First-principles data

At the HSE06 ΔSCF on r²SCAN+rVV10 geometries level, an O atom (in C7H12HfNO2; bonded to H, O and Hf; donating an H bond to O) of the adsorbed product of the step O-Hf(C5H5)(NMe2)2* + H2O2 → O-Hf(C5H5)(NMe2)(OOH)* + HNMe2 (earlier: HfCp(NMe2)3 binds at O-H and loses NMe2 as HNMe2) on hydroxylated α-cristobalite SiO2(101) (single silanols, 4.9 OH/nm²) (coverage = 0.61/nm2) (remark: its lab check passed, but had no case like this; the product may have lower forms; less sure, as electrons probably drifted into a level that the hole pulls down) shows a BE(O 1s) relative to E_vac of the surface prior to adsorption (single-line experimental calibration) of 538.96 eV and an O 1s core-level shift with respect to the substrate line of 1.01 eV. According to HSE06 ΔSCF on r²SCAN+rVV10 geometries, a surface O atom (bonded to 3 Hf, and to Hf of the adsorbate; 1.2 Å below the adsorbate-free surface's top heavy atom) beside the adsorbed product of the step O-Hf(C5H5)(NMe2)2* + O3 → O-Hf(NMe2)2(C5H5O3)* (earlier: HfCp(NMe2)3 binds at O-H and loses NMe2 as HNMe2) on hydroxylated monoclinic HfO2(-111) surface (2.3 terminal OH/nm², 2.3 bridging OH/nm²) (coverage = 0.76/nm2) (remark: its lab check passed, but had no case like this; the product may have lower forms) has a BE(O 1s) relative to E_vac of the surface prior to adsorption (single-line experimental calibration) of 535.24 eV and an O 1s core-level shift with respect to the substrate line of 0.05 eV. According to PBEsol ΔSCF on r²SCAN+rVV10 geometries, a surface O atom (bonded to 5 Al; 2.1 Å below the adsorbate-free surface's top heavy atom; one of 3 alike) beside reacted SiCl4 (split into Cl3Si (on Al and O) and Cl (on Al)) on bare α-Al2O3(0001) (coverage 0.73 per nm²) (remark: its lab check passed, but had no case like this; other products may be lower) has a BE(O 1s) relative to E_vac of the surface prior to adsorption (single-line experimental calibration) of 536.04 eV and an O 1s core-level shift with respect to the substrate line of 0.58 eV.